First-principles data

Q: What does r2SCAN give for tetragonal Ni3Mn2Ge in I4/mmm?
A: The epitaxial strain on silicon (001) at the optimal symmetry-conserving lattice match is 1.1 %, the area of the smallest cell lattice-matched to silicon (001) to within 2% is 15 Å², the ε_misfit for the best simple lattice match to Si(001) without symmetry breaking is 1.1 % and the in-plane strain for the best simple epitaxial match to the silicon (001) substrate is 1.1 %.

Q: What does r2SCAN give for Heusler Pd2MnAl in Fm-3m?
A: The epitaxial strain on silicon (001) at the optimal symmetry-conserving lattice match is 11.5 %, the area of the smallest cell lattice-matched to silicon (001) to within 2% is 74 Å², the ε_misfit for the best simple lattice match to Si(001) without symmetry breaking is 11.5 % and the in-plane strain for the best simple epitaxial match to the silicon (001) substrate is 11.5 %.

Q: What does r2SCAN give for tetragonal SrCsAs in P4/nmm?
A: The epitaxial strain on silicon (001) at the optimal symmetry-conserving lattice match is 0.6 %, the area of the smallest cell lattice-matched to silicon (001) to within 2% is 30 Å² and the in-plane strain for the best simple epitaxial match to the silicon (001) substrate is 0.6 %.

Task: estimate the r2SCAN result for tetragonal YHSe in P4/nmm.
Answer: epitaxial strain on silicon (001) at the optimal symmetry-conserving lattice match 0.4 %, area of the smallest cell lattice-matched to silicon (001) to within 2% 15 Å² and in-plane strain for the best simple epitaxial match to the silicon (001) substrate 0.4 %

Q: What does r2SCAN give for tetragonal Ga4Cu3Ni8Mn5 in I4mm?
A: The epitaxial strain on silicon (001) at the optimal symmetry-conserving lattice match is 0.0 %, the area of the smallest cell lattice-matched to silicon (001) to within 2% is 15 Å², the ε_misfit for the best simple lattice match to Si(001) without symmetry breaking is 0.0 % and the in-plane strain for the best simple epitaxial match to the silicon (001) substrate is 0.0 %.

Task: estimate the r2SCAN result for tetragonal GaNi2Co3Mn2 in P4mm.
Answer: epitaxial strain on silicon (001) at the optimal symmetry-conserving lattice match 5.3 %, area of the smallest cell lattice-matched to silicon (001) to within 2% 133 Å², ε_misfit for the best simple lattice match to Si(001) without symmetry breaking 5.3 % and in-plane strain for the best simple epitaxial match to the silicon (001) substrate 5.3 %

Q: What does r2SCAN+rVV10 give for tetragonal Ca4LiSb3O in I4/mcm?
A: The epitaxial strain on silicon (001) at the optimal symmetry-conserving lattice match is 0.6 %, the area of the smallest cell lattice-matched to silicon (001) to within 2% is 59 Å² and the in-plane strain for the best simple epitaxial match to the silicon (001) substrate is 0.6 %.

Task: estimate the r2SCAN result for Heusler Co2MnSb in Fm-3m.
Answer: epitaxial strain on silicon (001) at the optimal symmetry-conserving lattice match 8.9 %, area of the smallest cell lattice-matched to silicon (001) to within 2% 74 Å², ε_misfit for the best simple lattice match to Si(001) without symmetry breaking 8.9 % and in-plane strain for the best simple epitaxial match to the silicon (001) substrate 8.9 %

Task: estimate the r2SCAN result for tetragonal BeNi5Mn4 in P4/mmm.
Answer: epitaxial strain on silicon (001) at the optimal symmetry-conserving lattice match 5.1 %, area of the smallest cell lattice-matched to silicon (001) to within 2% 59 Å², ε_misfit for the best simple lattice match to Si(001) without symmetry breaking 5.1 % and in-plane strain for the best simple epitaxial match to the silicon (001) substrate 5.1 %

Q: What does r2SCAN+rVV10 give for tetragonal Ba4KSb3O in I4/mcm?
A: The epitaxial strain on silicon (001) at the optimal symmetry-conserving lattice match is 13.0 % and the in-plane strain for the best simple epitaxial match to the silicon (001) substrate is 13.0 %.